| Compound | Space group | Theory | Result |
|---|---|---|---|
| lanthanum oxide iodide (LaOI) | No. 129 | r2SCAN+D3(BJ) | shear modulus (Hill average) 22.46 GPa; Young's modulus (Hill average) 54.32 GPa; elastic constant C11 108.3 GPa; elastic constant C12 26.19 GPa; elastic constant C13 15.85 GPa; elastic constant C33 23.77 GPa |
| Na2In3SnPb2 | No. 47 | PET-OMat-S (machine-learned potential) | shear modulus (Hill average) 13.77 GPa; Young's modulus (Hill average) 36.12 GPa; highest zone-centre vibration of the computed cell 156.8 cm⁻¹; energy of mixing from Na2In3Pb3 and Na2In3Sn3 in the Pmmm structure -0.750 meV/atom |
| Bi2Sb2STe3Se2 | No. 6 | PET-OMAD-S+D3(BJ) (machine-learned potential) | shear modulus (Hill average) 18.86 GPa; Young's modulus (Hill average) 48.73 GPa; highest zone-centre vibration of the computed cell 224.9 cm⁻¹; energy of mixing from Bi2Sb2STe5 and Bi2Sb2SSe5 in the Pm structure 5.899 meV/atom |
| Cs2CdHgF6 | Fm-3m | GGA-PBE | shear modulus (Hill average) 18.72 GPa; Young's modulus (Hill average) 50.10 GPa; highest zone-centre vibration of the computed cell 422.2 cm⁻¹; energy of mixing from CsHgF3 and CsCdF3 in the Pm-3m structure 0.343 meV/atom |
| Sn2Si3C4Ge | No. 156 | PET-OMat-S (machine-learned potential) | shear modulus (Hill average) 82.92 GPa; Young's modulus (Hill average) 205.0 GPa; elastic constant C11 230.5 GPa; elastic constant C12 70.30 GPa; elastic constant C13 67.36 GPa; elastic constant C33 302.5 GPa |
| CsCl-type LaMg | - | PET-MAD-S 1.6 (machine-learned potential) | shear modulus (Hill average) 16.34 GPa; Young's modulus (Hill average) 42.13 GPa; elastic constant C11 41.01 GPa; elastic constant C12 29.49 GPa; elastic constant C44 31.74 GPa; Poisson's ratio (Hill average) 0.289 |
| WMoS2Se2 | No. 6 | SevenNet-l3i5+D3(BJ) (machine-learned potential) | shear modulus (Hill average) 22.49 GPa; Young's modulus (Hill average) 59.41 GPa; Poisson's ratio (Hill average) 0.321 |
| Hf3S4 | No. 12 | PET-MAD-S 1.6 (machine-learned potential) | shear modulus (Hill average) 52.76 GPa; Young's modulus (Hill average) 134.9 GPa |
| SnGe2SiO8 | No. 5 | MACE-MPA-0 (machine-learned potential) | shear modulus (Hill average) 22.24 GPa; Young's modulus (Hill average) 45.85 GPa; highest zone-centre vibration of the computed cell 987.6 cm⁻¹; Poisson's ratio (Hill average) 0.031; longitudinal speed of sound in a polycrystal 3.657 km/s; transverse speed of sound in a polycrystal 2.544 km/s |
| SnGeSi2O8 | No. 5 | MACE-MPA-0 (machine-learned potential) | shear modulus (Hill average) 24.59 GPa; Young's modulus (Hill average) 50.40 GPa; highest zone-centre vibration of the computed cell 1042 cm⁻¹; energy of mixing from SnSiO4 and GeSiO4 in the C2221 structure -0.806 meV/atom |
| Cd4Te3Se | No. 215 | PET-MAD-S 1.6+D3(BJ) (machine-learned potential) | shear modulus (Hill average) 12.85 GPa; Young's modulus (Hill average) 34.97 GPa; energy of mixing from CdTe and CdSe in the F-43m structure 9.319 meV/atom; Poisson's ratio (Hill average) 0.360; longitudinal speed of sound in a polycrystal 3.201 km/s; transverse speed of sound in a polycrystal 1.497 km/s |
| Zr3Si3N8 | No. 166 | PET-OMat-S (machine-learned potential) | shear modulus (Hill average) 59.34 GPa; Young's modulus (Hill average) 162.7 GPa; elastic constant C11 285.4 GPa; elastic constant C12 183.2 GPa; elastic constant C13 138.6 GPa; elastic constant C33 405.6 GPa |